DFT results

Q: What does HSE06 give for interstitial Ag in beta-Si3N4 (P63/m) (charge -2, spin 1/2, about Cs symmetry, nucleus: Ag with 6 N at 2.55 to 2.89 Å and 5 Si at 2.63 to 2.92 Å, part of the defect, 2.7 Å from the atom with the most spin) (remark: this charge is never the stable one)?
A: The site spin magnetisation (Voronoi-cell integration) is 0.152 electrons, the s-projected spin magnetization within the atom's PAW sphere is 0.054 electrons and the d contribution to the site's PAW-sphere spin magnetisation is -0.001 electrons.

Q: What does r²SCAN+rVV10 give for trisilylamine adsorbed on hydroxylated bixbyite In2O3(111), with 3.4 bridging OH per nm² (molecular adsorption, coverage 0.56 nm⁻²) (remark: at best metastable, as a reacted form is lower in r2SCAN+rVV10; a bond of the surface opens)?
A: The total Bader charge summed over the adsorbate atoms, net of nuclear charge is 0.37 e and the shift in the local vacuum level above the surface upon adsorption is 0.45 eV.

Task: estimate the PBEsol result for the band of the bend of OH bonded to Si (mixed with the Si-O stretch of OH bonded to Si; the lower in wavenumber of 2 such; 3 modes per cell) at the reacting site after the step O-H* + Hf(OiPr)4 → O-Hf(OiPr)3* + iPrOH on low-cristobalite SiO₂(101) (single-silanol coverage: 4.9 nm⁻²) (cell area 1.6 nm²) (remark: not checked against measurements; another conformer than in r2SCAN+rVV10; the product may have lower forms).
Answer: IR intensity per cell from the dynamic dipole normal to the surface 64 km/mol

Q: What does PBEsol give for AlN, layered hexagonal, buckling suppressed by constraint, cation-site dopants Mg (16.7%) and Si (16.7%) (Al₃₂Mg₈Si₈N₄₈ SQS supercell, one configuration, coherent with wurtzite (0001) at +2% biaxial strain) (remark: not checked against measurements)?
A: The ΔE relative to the wurtzite film is 263.6 meV per formula unit.

Task: estimate the HSE06 on r²SCAN geometries result for an O atom (bonded to 1 In, 1 Ga and 1 Zn; 3.70 Å from the defect) at an O vacancy (charge +2; the missing O was bonded to 2 In and 1 Zn; nearest metals Zn at 1.9 Å, In at 1.9 Å, In at 2.3 Å, In at 3.1 Å and In at 3.2 Å) in non-crystalline In–Ga–Zn oxide with [In]:[Ga]:[Zn] = 4:1:1 (remark: such values missed their lab check; a learned potential made the glass).
Answer: nuclear quadrupole coupling constant C_Q of ¹⁷O -3.79 MHz

Q: What does HSE06 on r²SCAN geometries give for an O atom (bonded to 1 Ga and 3 Zn; 3.39 Å from the defect) at an O vacancy holding two H (charge +2; as one H on metal and a hydroxyl; the missing O was bonded to 4 Zn; nearest metals Zn at 1.9 Å, Zn at 1.9 Å, Zn at 2.3 Å, Zn at 2.9 Å and Zn at 3.1 Å) in amorphous gallium zinc oxide with an atomic Ga:Zn ratio of 1:5 (remark: such values missed their lab check; a learned potential made the glass)?
A: The nuclear quadrupole coupling constant C_Q of ¹⁷O is -2.59 MHz.

Task: estimate the r²SCAN+rVV10 result for hydroxylated m-ZrO₂(001) (7.5 bridging OH/nm²) after adsorption of 3.7 HCl/nm² (1.07 nm² surface cell).
Answer: mean net atomic charge (Bader) of added Cl with 1 Zr neighbours -0.72 e and mean Cl-Zr bond distance for added Cl coordinated to 1 Zr 2.593 Å

Q: What does r²SCAN on r²SCAN+rVV10 geometries give for an O atom (bonded to 2 Si of the surface) of reacted N2O (split into N2 (with no bond to the surface) and O (on Si)) on Si(100)-(2×1) with one NH₂ and one H coadsorbed on each dimer in a non-alternating arrangement along the row (adsorption density 0.85 nm⁻²) (remark: other products may be lower)?
A: The net Bader charge of the oxygen atom in the ground state is -1.63 e, the net Bader charge of the core-ionized oxygen atom, core-hole charge included is -0.96 e and the ΔN_Bader of the adsorbate (core-hole state minus ground state, overestimates charge transfer) is 0.32.

Q: What does HSE06 give for rhenium on the cadmium site in hawleyite (cadmium sulphide)?
A: The d_min(Re–S), q = +3 is 2.21 Å, the off-center distance of the Re dopant, charge state +3 is 0.02 Å, the d_min(Re–S), q = +2 is 2.26 Å, the off-center distance of the Re dopant, charge state +2 is 0.03 Å, the d_min(Re–S), q = +1 is 2.30 Å and the off-center distance of the Re dopant, charge state +1 is 0.02 Å.

Q: What does ωB97M-V without VV10//ωB97X-D3(BJ) give for gaseous Y(OEt)3 (name: triethoxoyttrium)?
A: The μ_tot is 0.08 D.

Q: What does r²SCAN+rVV10 give for a single B adatom on Ni(111) (remark: this method missed its lab check on barriers; the program warned about an electronic state)?
A: The activation energy for adatom hopping along the easiest direction is 0.234 eV.

Task: estimate the HSE06 result for a near-interface O vacancy in a-SiO₂/β-Ga₂O₃(2̄01) (a-SiO₂ side, 5.7 Å from interface 1, site with 2 Si nearest neighbors) (remark: one site in one model).
Answer: total spin magnetic moment (q = 0) 0.00 μB and shortest Si···Si separation across the vacancy, charge state 0 2.43 Å